Calculated properties

LAK on r2SCAN geometries run on amorphous Ga-Zn oxide (Ga:Zn = 1:5), O atom (bonded to 4 Zn; 2.83 Å from the defect) at an O vacancy (charge +2; the missing O was bonded to 4 Zn; nearest metals Zn at 2.1 Å, Zn at 2.4 Å, Zn at 2.5 Å, Zn at 2.5 Å and Zn at 3.0 Å) (remark: such values missed their lab check; a learned potential made the glass) finished: NQCC C_Q for ¹⁷O = 1.58 MHz